Simulation summary

Within r2SCAN meta-GGA, a largely disordered Cd/amorphous HfO$_2$ stack, with 7 interfacial O atoms per nm² (remark: a learned potential made the glass) is found to have a work function Φ of the detached electrode of 4.942 eV.

Within r2SCAN meta-GGA, a crystalline Tc$_3$Ni/amorphous Al$_2$O$_3$ stack, with 7 interfacial O atoms per nm² (remark: a learned potential made the glass) is found to have a work function Φ of the detached electrode of 5.586 eV and a rigid work of separation of 1.856 J m-2.

crystalline Zr3AlN4 on amorphous Al2O3 with 2 O/nm² between them was studied in r2SCAN meta-GGA (remark: a learned potential made the glass), where its work function Φ of the detached electrode equals 4.489 eV and its rigid work of separation equals 3.380 J m-2.

Within r2SCAN meta-GGA, Zr3V on amorphous HfSiO4 (remark: a learned potential made the glass) is found to have a work function Φ of the detached electrode of 3.378 eV and a rigid work of separation of 2.486 J m-2.

a CoTc/amorphous ZrO$_2$ stack was studied in r2SCAN meta-GGA (remark: a learned potential made the glass), where its work function Φ of the detached electrode equals 4.378 eV and its rigid work of separation equals 2.668 J m-2.

Within r2SCAN meta-GGA, an In$_3$Zn/amorphous Al$_2$O$_3$ stack (remark: a learned potential made the glass) is found to have a work function Φ of the detached electrode of 3.914 eV and a rigid work of separation of 0.522 J m-2.

crystalline MoWN2 on amorphous HfO2 with 4.5 O/nm² between them was studied in r2SCAN meta-GGA (remark: a learned potential made the glass), where its work function Φ of the detached electrode equals 5.883 eV.

Within r2SCAN meta-GGA, largely disordered Tl3Ta on amorphous HfO2 with 7 O/nm² between them (remark: a learned potential made the glass) is found to have a work function Φ of the detached electrode of 4.156 eV.

Within r2SCAN meta-GGA, an AlCa/amorphous ZrO$_2$ stack (remark: a learned potential made the glass) is found to have a work function Φ of the detached electrode of 2.834 eV and a rigid work of separation of 2.511 J m-2.

a crystalline MoTaC$_2$/amorphous HfO$_2$ stack, with 7 interfacial O atoms per nm² was studied in r2SCAN meta-GGA (remark: a learned potential made the glass), where its work function Φ of the detached electrode equals 5.543 eV.

a Ru$_3$Al/amorphous HfO$_2$ stack was studied in r2SCAN meta-GGA (remark: a learned potential made the glass), where its work function Φ of the detached electrode equals 4.374 eV and its rigid work of separation equals 2.425 J m-2.

Ru3Ti on amorphous Al2O3 was studied in r2SCAN meta-GGA (remark: a learned potential made the glass), where its work function Φ of the detached electrode equals 3.960 eV and its rigid work of separation equals 2.384 J m-2.

Within r2SCAN meta-GGA, a Ga$_3$Co/amorphous HfO$_2$ stack (remark: a learned potential made the glass) is found to have a work function Φ of the detached electrode of 4.228 eV and a rigid work of separation of 0.777 J m-2.

a crystalline Zr$_3$HfC$_4$/amorphous HfO$_2$ stack was studied in r2SCAN meta-GGA (remark: a learned potential made the glass), where its work function Φ of the detached electrode equals 3.853 eV and its rigid work of separation equals 2.023 J m-2.

Within r2SCAN meta-GGA, a Bi$_3$Ta/amorphous Al$_2$O$_3$ stack (remark: a learned potential made the glass) is found to have a work function Φ of the detached electrode of 4.067 eV and a rigid work of separation of 0.284 J m-2.

Y3Pt on amorphous Al2O3 was studied in r2SCAN meta-GGA (remark: a learned potential made the glass), where its work function Φ of the detached electrode equals 2.948 eV.

a crystalline WN/amorphous Al$_2$O$_3$ stack was studied in r2SCAN meta-GGA (remark: a learned potential made the glass), where its work function Φ of the detached electrode equals 5.001 eV and its rigid work of separation equals 1.384 J m-2.

a Sb/amorphous HfO$_2$ stack was studied in r2SCAN meta-GGA (remark: a learned potential made the glass), where its work function Φ of the detached electrode equals 4.382 eV and its rigid work of separation equals 0.334 J m-2.

Within r2SCAN meta-GGA, a crystalline Pt$_3$Ta/amorphous ZrO$_2$ stack (remark: a learned potential made the glass) is found to have a work function Φ of the detached electrode of 4.814 eV and a rigid work of separation of 3.206 J m-2.

crystalline Hf3NbN4 on amorphous ZrO2 with 7 O/nm² between them was studied in r2SCAN meta-GGA (remark: a learned potential made the glass), where its work function Φ of the detached electrode equals 5.455 eV.

a crystalline PtRe/amorphous Al$_2$O$_3$ stack, with 7 interfacial O atoms per nm² was studied in r2SCAN meta-GGA (remark: a learned potential made the glass), where its work function Φ of the detached electrode equals 6.178 eV and its rigid work of separation equals 1.523 J m-2.

Within r2SCAN meta-GGA, a crystalline Ti$_3$AlN$_4$/amorphous ZrO$_2$ stack (remark: a learned potential made the glass) is found to have a work function Φ of the detached electrode of 2.371 eV and a rigid work of separation of 2.447 J m-2.

Within r2SCAN meta-GGA, a CrTl/amorphous ZrO$_2$ stack (remark: a learned potential made the glass) is found to have a work function Φ of the detached electrode of 3.746 eV and a rigid work of separation of 0.908 J m-2.

Within r2SCAN meta-GGA, a crystalline Nb$_3$VC$_4$/amorphous HfO$_2$ stack, with 2 interfacial O atoms per nm² (remark: a learned potential made the glass) is found to have a work function Φ of the detached electrode of 5.573 eV and a rigid work of separation of 2.934 J m-2.